At the r2SCAN level, SrRu<sub>2</sub>Rh<sub>2</sub>B<sub>4</sub> (P-4, #81) shows a ΔE<sub>f</sub> of -0.48 eV atom⁻¹.
According to HSE06, CsInSe<sub>2</sub> (C2/c, #15) has a calculated minimum direct band gap of 2.71 eV.
According to DD-r²SCANH with spin-orbit coupling, gamma-Y2Si2O7 (P21/c) has a difference between the lowest direct and fundamental band gaps (E<sub>dir</sub> − E<sub>g</sub>) in DD-r2SCANH of 0.07 eV.
According to r2SCAN, ordered Mg<sub>0.5</sub>Zn<sub>0.5</sub>Sb<sub>2</sub> (F222, #22) has a mass per unit volume of 5.42 g/cc, an energy relative to the most stable decomposition products of 59 meV atom⁻¹ and an E<sub>coh</sub> of 2.36 eV atom⁻¹.
According to HSE06, Sc<sub>3</sub>SbSe<sub>6</sub> (C2/m, #12) has a magnetic moment per atom of 0.00 Bohr magnetons per atom.
At the r2SCAN level, a (100) slab of GeRu<sub>3</sub>O<sub>8</sub> (Pmmm, #47) shows a surface energy per unit area of 1.29 J/m².
According to r2SCAN, SrSn2P2 (R-3m) has a mass per unit volume of 4.90 g/cc, an energy relative to the most stable decomposition products of -11 meV atom⁻¹ and an E<sub>coh</sub> of 3.61 eV atom⁻¹.
According to r2SCAN, NaAlTe<sub>2</sub> (Ibam, #72) has a high-frequency dielectric constant ε<sub>∞</sub> (r2SCAN) of 6.62.